First-principles data

[optB88-vdW] Cd₂Zr₂P₃Cl₃ [C2/m], on the lattice of Cd2Ti2P3Cl3: computed smallest direct gap = 0.619 eV
[HSE06@PBE] Hf₂SnGeO₈ [Cmmm], +0.5% biaxial strain in the (001) plane: computed smallest direct gap = 3.771 eV